DFT results

Nb2CuCS2 [No. 156], neutral point defect Cu_Nb (3-fold site), 24-atom simulation cell; TM; density of states within about 0.4 eV of the Fermi level 0.329 states/eV per atom
vanadium molybdenum niobium sulfide VMo2NbS8 [No. 8], neutral point defect v_Mo (site 2 of 2), 24-atom simulation cell; PBEsol (remark: doubtful: the cell, or its vacuum, may be too small for this result); density of states within about 0.4 eV of the Fermi level 0.423 states/eV per atom
cobalt palladium arsenide CoPdAs6 [No. 12], neutral point defect O_i, 32-atom simulation cell; r2SCAN (remark: doubtful); density of states within about 0.4 eV of the Fermi level 0.361 states/eV per atom
Nb-W compound NbW7 [No. 123]; r²SCAN+SOC; density of states within about 0.4 eV of the Fermi level 0.360 states/eV per atom
Co-Au-Sn compound Co2AuSn [No. 47], point defect In_Au, 25% In-doped, +1% (100) epitaxial strain ({110} in tetragonal indexing); HISS (remark: doubtful: it relaxed to a cell whose proportions differ from the given one's by over 8%); density of states within about 0.4 eV of the Fermi level 0.262 states/eV per atom; spin polarisation near the Fermi level -18.10 %; net spin moment of the cell 15.1 μB; largest spin moment on one atom 1.967 μB
Mo-Ir-Co compound Mo2IrCo [No. 123], point defect Ni_Co, 1 in every 8 substituted; PBEsol; density of states within about 0.4 eV of the Fermi level 0.784 states/eV per atom
vanadium gallium oxide VGaO3 [No. 194]; PBEsol; density of states within about 0.4 eV of the Fermi level 0.603 states/eV per atom; spin polarisation near the Fermi level 99.73 %; largest spin moment on one atom 1.678 μB
SrCa6Mg2 [P4/mmm], Y substituting for Ca (site 2 of 3), 1 in 24; r2SCAN; density of states within about 0.4 eV of the Fermi level 1.053 states/eV per atom